DFT results

We ran r2SCAN ΔSCF on r2SCAN+rVV10 geometries on an N atom (bonded to 2 C and Hf, and to Ni of the surface) of intact adsorbed Hf(NEtMe)4 on clean (010) face of orthorhombic NiSi (Pnma, shortest axis b) (surface coverage 0.44 nm⁻²) (remark: its lab check passed, but had no case like this; the thin slab distorts; the surface is metastable, as it has a lower form) and found that its core-level N 1s binding energy (from the Fermi level, calibrated to one measured line) is 398.71 eV.
We ran r2SCAN on interstitial F at the coincidence interface of tetragonal MoSi2(110) with N-terminated WC-type TaN(0001) (one solute atom per 0.71 nm², matched at 4:9 surface cells, rotated by 0.1°, TaN strained by 2.8% and 2.5%) (remark: this method missed its lab check; an idealized interface, with no sites tried inside the TaN; the fracture surfaces are metastable; the host has moments that may be an artifact) and found that its Rice-Wang change in the work of separation per solute atom (negative if embrittling) (solute on the TaN fracture surface) is -3.31 eV and its change in the work of separation per area (solute on the TaN fracture surface) is -0.75 J/m².
We ran r2SCAN+rVV10 on the reaction O-BCl2* + N2H4 → O-BCl(NHNH2)* + HCl (co-reactant's ligand exchange; following O-H* + BCl3 → O-BCl2* + HCl; the grafted B is bonded to one O of the surface) on (101) face of α-cristobalite (SiO2) bearing 4.9 single silanols (≡Si–OH) per square nanometre (A_cell = 1.63 nm²) (remark: the saddle covers only part of the step; charges from the smooth valence density) and found that its Bader charge of the reacting B atom at the transition state is 2.23 e, its Bader charge of the reacting Cl atom at the transition state is -0.73 e, its Bader charge of the reacting N atom at the transition state is -1.15 e and its Bader charge of the reacting H atom at the transition state is 0.56 e.
We ran DD-PBE0 on HSE06 geometries on a nearest-neighbor N_O–N_O pair in o-HfO2 (Pca21, No. 29) (charge +3, spin 1/2, on the O site with 3 Hf at a mean 2.10 Å and the O site with 4 Hf at a mean 2.18 Å, about C1 symmetry, nucleus: O with 4 Hf at 2.14 to 2.28 Å, 4.39 Å from the atom with the most spin) (remark: the electron may be partly the host's own) and found that its isotropic ¹⁷O hyperfine coupling a is -2.83 MHz, its axial ¹⁷O hyperfine coupling b (A∥ = a + 2b) is -1.32 MHz and its net spin on the atom (in its Voronoi cell) is 0.007 electrons.
We ran transition-state theory on rev-vdW-DF2 with r2SCAN+rVV10's prefactor on a single O adatom on bare WC(0001), ending in W (remark: the same calculation in r2SCAN+rVV10 missed its lab check on barriers) and found that its rate per path of hopping in the easiest direction (25 °C) is 0.00011 s⁻¹, its rate per path of hopping in the easiest direction (100 °C) is 0.29 s⁻¹, its rate per path of hopping in the easiest direction (250 °C) is 2300 s⁻¹ and its rate per path of hopping in the easiest direction (400 °C) is 340000 s⁻¹.
When the etch step (*Ge)(*Si)GeCl2 → the surface without it + GeCl2(g) (GeCl2 leaving; once the site has reacted with 1 HCl) on (2×1) Si0.5Ge0.5(100) with one chlorine atom chemisorbed on each atom of the surface dimers (at the Ge that starts bonded to Cl at 2.17, Cl at 2.18, Si at 2.41 and Ge at 2.45 Å, whose 2.41 Å bond breaks, whose 2.45 Å bond breaks, 1.22 nm² cell) is calculated with HSE06-D3(BJ)//r2SCAN+rVV10 (remark: r2SCAN+rVV10 missed its lab check on barriers; includes the strain of a crowded layer; one random arrangement of the alloy), the activation barrier is 1.65 eV, the reverse barrier (from an intermediate) is 0.97 eV and the overall barrier (largest rise from any state to a later one, desorption included) is 2.21 eV.
We ran r2SCAN ΔSCF on HSE06 geometries on an O atom (bonded to 1 Zn at 1.95 Å and 3 In at 2.17 to 2.24 Å; 2.7 Å from the defect's centre; 5.6 Å into the amorphous In3GaZn2O8 from the interface) at an O vacancy with added N (charge -1; 6.8 Å into the amorphous In3GaZn2O8 from the interface) in a stack of amorphous Al2O3 on amorphous In3GaZn2O8 (remark: atoms' shifts narrowly missed their lab check; one small model of the interface; includes a wider rearrangement of the stack) and found that its core-level O 1s binding-energy shift (relative to the same atom without the defect) is -0.43 eV.
We ran RPBE//r2SCAN+rVV10 on the reaction Mg* + F* + iPrOH(g) → Mg(OiPr)* + HF(g) at a top Mg atom (originally bonded to 5 F) on MgF2(110) facet (1.58 nm² slab cell) (remark: not checked against measurements) and found that its reaction energy of the ligand's uptake is 1.13 eV.